Simulation summary

Crystal	Symmetry	Case	Functional	Remark	Result
Y<sub>5</sub>As<sub>3</sub>	No. 162	Pb<sub>As</sub>, 1-in-18 replacement	r2SCAN meta-GGA	-	cell parameter a 8.533 Å; lattice parameter c 6.152 Å; average nearest-neighbor distance at the 11-coordinate dopant site 3.240 Å; volumetric strain based on volume per atom 1.261 %
La3Y5S8	R-3m	neutral Y vacancy (site 2 of 3), 32-atom cell, from the pure elements	r2SCAN+SOC	doubtful: it includes the strain energy of another functional's geometry	formation energy 1.14 eV
NbGdO<sub>4</sub>	No. 13	-	DFT (PBEsol)	-	formation energy from the elements -3.21 eV/atom
(110) RhNb<sub>4</sub>Ta<sub>3</sub> surface	No. 123	11.5 Å thick layer	HSE06 hybrid DFT	doubtful: it includes the strain energy of another functional's geometry	surface formation energy 2.49 J m⁻²
Ga<sub>2</sub>In<sub>5</sub>As<sub>7</sub>	No. 160	neutral V<sub>As</sub> (site 3 of 7), calculated in a cell of 42 atoms	r2SCAN meta-GGA	-	avg. 1NN radial relaxation around the defect (+ outward, − inward) -0.233 Å; maximum host-atom displacement 0.449 Å
Ta3Sn	Pm-3n	Mg substituting for Sn, 1 in 8	HSE06 hybrid DFT	-	density of states within about 0.4 eV of the Fermi energy 0.859 states/eV per atom
LaHfAs2	R-3m	(10-10) surface, 9.2 Å film	DFT (PBEsol)	-	WF 3.68 eV
(101) Ga<sub>2</sub>Co<sub>3</sub>Fe surface	No. 123	10.8 Å thick layer	HISS	-	total magnetic moment per atom 1.35 μ_B/atom
Zn<sub>4</sub>Mg<sub>2</sub>Se<sub>2</sub>S<sub>3</sub>Te	No. 8	-	DFT (PBEsol)	-	electron band mass 0.15 m0
(010) WSi<sub>3</sub>C<sub>4</sub> surface	No. 8	6.2 Å thick layer	HSE06 hybrid DFT	doubtful: this k-mesh is coarse for a metal	conduction band minimum below the vacuum level 4.39 eV
Al<sub>4</sub>GaPAs<sub>4</sub>	No. 1	Sb<sub>As</sub> (site 4 of 4), 1-in-12 replacement	DFT-LDA	doubtful: it includes the strain energy of another functional's geometry	substitution energy E<sub>sub</sub> 0.84 eV
CdSnBi2	I-42d	(110) surface, 7.1 Å film	DFT (PBEsol)	-	density of states within about 0.2 eV of the Fermi energy 0.175 states/eV per atom